crystal & case & theory & result \\
\hline
the third intermediate in the aqueous oxidation of the In-P bond of In(OH)2(H2O)-PH2 (a cluster model of InP) by H2O2 & 3 further explicit waters, etchant at 1 mol/L, multistep oxidation; at this point: with the bond whole and a new group other than water on the metal after the oxidant has split & B3LYP-D4/C-PCM & In-P distance (bond to the leaving group) 2.558 Å \\
first activated complex formed as HF splits the indium–phosphorus bond of In(OH)$_2$(H$_2$O)-PH$_2$ (a cluster mimicking InP) in aqueous solution & 3 further explicit waters, etchant at 1 mol/L, a path on which the metal first binds the new group; at this point: H transfer & B3LYP-D4/C-PCM & In-P distance (bond to the leaving group) 2.534 Å; magnitude of the imaginary frequency 750 cm-1 \\